Task: estimate the G0W0@ωB97X-D3(BJ)//ωB97X-D3(BJ) result for gaseous Rh(acac)(CO) (name: (acetylacetonato)(carbonyl)rhodium) (remark: not checked against measurements).
Answer: binding energy of occupied level 25 (counted from the highest, with levels of like energy grouped) 34.3 eV

Task: estimate the rev-vdW-DF2 result for an ordered monolayer of the sulfonic acid C8H18O3S (R-SO3H → RSO3* + H*, R = octyl, H* on a surface anion) on pristine (010) surface of β-Ga$_{2}$O$_{3}$ (molecular coverage 2.91 nm⁻², 2 per periodic cell) (remark: this kind of calculation missed its lab check; such changes were mostly too negative).
Answer: change in work function on coating (the step in the vacuum level, with no band bending) -0.48 eV

Q: What does r2SCAN+rVV10 give for the band of the O-H stretch of weakly hydrogen-bonded OH bonded to Si (the higher in wavenumber of 2 such; one mode per cell) at the reacting site after the step O-H* + BCl3 → O-BCl2* + HCl on low-cristobalite SiO$_{2}$(101) (single-silanol coverage: 4.9 nm⁻²) (A$_{cell}$ = 1.6 nm²) (remark: the product may have lower forms)?
A: The mean length of the stretching bonds is 0.965 Å, the Cartesian force constant between the bond's two atoms (along the bond) is 48.7 eV/Å² and the hydrogen-bond length from H to O is 2.44 Å.

Task: estimate the CCSD(T)//ωB97X-D3(BJ) result for the gas-phase dissociative electron attachment e⁻ + Si(nBu)F3 → Si(nBu)F2⁻ + F (remark: not checked against measurements).
Answer: thermochemical threshold energy at 0 K 5.46 eV

Q: What does harmonic transition-state theory on rev-vdW-DF2 give for the reaction AlCl3* → AlCl2* + Cl* on Al-terminated Al3Ta(110) precovered with 8.6 CH3O per nm² (1.4 nm² cell) (remark: this method missed its lab check on clean surfaces' barriers; the surface itself rearranges; the layer rearranges into a lower form than its reference; it may split as it lands; the saddle has no imaginary mode on a rigid slab; counts from the reactant's rearranged layer; the top may be too high, as its layer is in a higher form than the reactant's; may be too fast, as any rise to the separated fragments isn't counted)?
A: The log10 of the forward rate constant in s⁻¹ (200 °C) is -5.8, the log10 of the forward rate constant in s⁻¹ (300 °C) is -3.0 and the log10 of the forward rate constant in s⁻¹ (400 °C) is -1.0.

Task: estimate the r2SCAN+rVV10 result for the ligand transfer O* + Hhfac → O-H* + hfac*, which hands hfac to a top La atom (originally bonded to 6 O) on bare hexagonal La2O3(0001) (1.20 nm² cell).
Answer: zero-point correction to the reaction energy (from the separated reactants to the product) 0.00 eV

Task: estimate the PBEsol on r2SCAN geometries result for an added Be atom in a-Ru$_{37}$Ta$_{37}$N$_{26}$ (initial guess: largest voids, structure relaxed, mean across sites) (remark: not checked against measurements; a learned potential made the glass).
Answer: solution energy (against bulk Be) -0.37 eV

Q: What does detailed balance with unit sticking on optB88-vdW//rev-vdW-DF2 give for CH$_{3}$Cl adsorbed on the Rh(100) surface (remark: the same calculation in rev-vdW-DF2 missed its lab check on binding energies)?
A: The log10 of the desorption rate constant in s⁻¹ (200 °C) is 8.3, the log10 of the desorption rate constant in s⁻¹ (300 °C) is 9.4 and the log10 of the desorption rate constant in s⁻¹ (400 °C) is 10.1.